First-principles data

Ga2MgSiAs4 [I-42m, tetragonal], hole-type charge carriers / HSE06 with spin–orbit coupling / maximum PF/τ at 300 K: 8.8 ×10¹⁰ W/(m K² s) / maximum PF/τ at 600 K: 33 ×10¹⁰ W/(m K² s) / maximum PF/τ at 900 K: 61 ×10¹⁰ W/(m K² s)
PbSb2Te4 [R-3m, rhombohedral], electrons in the conduction band / HSE06 with spin–orbit coupling / maximum PF/τ at 300 K: 13 ×10¹⁰ W/(m K² s) / maximum PF/τ at 600 K: 46 ×10¹⁰ W/(m K² s) / maximum PF/τ at 900 K: 80 ×10¹⁰ W/(m K² s)
Ga3AlSb4 [P-43m], holes / r2SCAN with spin–orbit coupling (remark: The undoped crystal's own electrons and holes change the coefficient by 10 μV/K or more up to 10¹⁸ per cm³ at 600 K and up to 10¹⁹ at 900 K, and the second set's often at heavier doping and lower temperature too. Those values, of which some even have their sign reversed, hang on the gap, and on giving electrons and holes the same relaxation time. r2SCAN usually makes a gap too narrow. HSE06 gives these bands a gap of 0.83 eV) / largest ratio of power factor to scattering time at 600 K with a thermopower of at least 100 μV/K in magnitude: 14 ×10¹⁰ W/(m K² s) / largest ratio of power factor to scattering time at 900 K with a thermopower of at least 100 μV/K in magnitude: 32 ×10¹⁰ W/(m K² s)
alpha-magnesium sesquicarbide, electrons in the conduction band / HSE06 with spin–orbit coupling / maximum PF/τ at 300 K: 7.3 ×10¹⁰ W/(m K² s) / maximum PF/τ at 600 K: 20 ×10¹⁰ W/(m K² s) / maximum PF/τ at 900 K: 37 ×10¹⁰ W/(m K² s)
HgSnS [Cmcm], holes / HSE06 with spin–orbit coupling / maximum PF/τ at 300 K: 1.7 ×10¹⁰ W/(m K² s) / maximum PF/τ at 600 K: 6.9 ×10¹⁰ W/(m K² s) / maximum PF/τ at 900 K: 15 ×10¹⁰ W/(m K² s)
G-lanthanum disilicate, hole-type charge carriers / HSE06 with spin–orbit coupling (remark: The holes are so heavy that they may hop rather than move in bands, which the calculation assumes) / maximum PF/τ at 300 K: 6.5 ×10¹⁰ W/(m K² s) / maximum PF/τ at 600 K: 6.5 ×10¹⁰ W/(m K² s) / maximum PF/τ at 900 K: 7.4 ×10¹⁰ W/(m K² s)
Zn2Na2O3 [P21/c, monoclinic], hole-type charge carriers / HSE06 with spin–orbit coupling / maximum PF/τ at 300 K: 9.4 ×10¹⁰ W/(m K² s) / maximum PF/τ at 600 K: 25 ×10¹⁰ W/(m K² s) / maximum PF/τ at 900 K: 36 ×10¹⁰ W/(m K² s)
BiSe2 [C2/m], holes / HSE06 with spin–orbit coupling / largest ratio of power factor to scattering time at 300 K with a thermopower of at least 100 μV/K in magnitude: 8.1 ×10¹⁰ W/(m K² s)
lithium hexathiohypodiphosphate [P-3m1, trigonal], electrons in the conduction band / HSE06 with spin–orbit coupling / largest ratio of power factor to scattering time at 300 K with a thermopower of at least 100 μV/K in magnitude: 13 ×10¹⁰ W/(m K² s)
barium hexafluorophosphate [P-4m2, tetragonal], electrons in the conduction band / r2SCAN with spin–orbit coupling / maximum PF/τ at 300 K: 3.4 ×10¹⁰ W/(m K² s) / maximum PF/τ at 600 K: 9.3 ×10¹⁰ W/(m K² s) / maximum PF/τ at 900 K: 16 ×10¹⁰ W/(m K² s)
CrB-type strontium monosilicide, hole-type charge carriers / r2SCAN with spin–orbit coupling (remark: The undoped crystal's own electrons and holes change the coefficient by 10 μV/K or more up to 10²¹ per cm³ at 300 K, up to 10²¹ at 600 K and up to 10²¹ at 900 K, and the second set's often at heavier doping and lower temperature too. Those values, of which some even have their sign reversed, hang on the overlap, and on giving electrons and holes the same relaxation time. r2SCAN can close a real gap) / maximum PF/τ at 300 K: 0.0072 ×10¹⁰ W/(m K² s) / maximum PF/τ at 600 K: 0.00054 ×10¹⁰ W/(m K² s)
zinc diselenite [Pbcn, orthorhombic], electrons in the conduction band / HSE06 with spin–orbit coupling / maximum PF/τ at 300 K: 5.7 ×10¹⁰ W/(m K² s) / maximum PF/τ at 600 K: 12 ×10¹⁰ W/(m K² s) / maximum PF/τ at 900 K: 17 ×10¹⁰ W/(m K² s)
C15b Laves phase SnCu4Mg, hole-type charge carriers / HSE06 with spin–orbit coupling / maximum PF/τ at 300 K: 2.8 ×10¹⁰ W/(m K² s) / maximum PF/τ at 600 K: 11 ×10¹⁰ W/(m K² s) / maximum PF/τ at 900 K: 25 ×10¹⁰ W/(m K² s)
SrZnCl4 [I41/a], electrons / HSE06 with spin–orbit coupling / largest ratio of power factor to scattering time at 300 K with a thermopower of at least 100 μV/K in magnitude: 2.6 ×10¹⁰ W/(m K² s) / largest ratio of power factor to scattering time at 600 K with a thermopower of at least 100 μV/K in magnitude: 27 ×10¹⁰ W/(m K² s)
Ga5AuTe8 [C2, monoclinic], hole-type charge carriers / HSE06 with spin–orbit coupling / maximum PF/τ at 300 K: 6.5 ×10¹⁰ W/(m K² s) / maximum PF/τ at 600 K: 18 ×10¹⁰ W/(m K² s) / maximum PF/τ at 900 K: 28 ×10¹⁰ W/(m K² s)
titanium(IV) oxysulfate [C2/c, monoclinic], hole-type charge carriers / r2SCAN with spin–orbit coupling (remark: The holes are so heavy that they may hop rather than move in bands, which the calculation assumes) / maximum PF/τ at 300 K: 12 ×10¹⁰ W/(m K² s) / maximum PF/τ at 600 K: 13 ×10¹⁰ W/(m K² s) / maximum PF/τ at 900 K: 12 ×10¹⁰ W/(m K² s)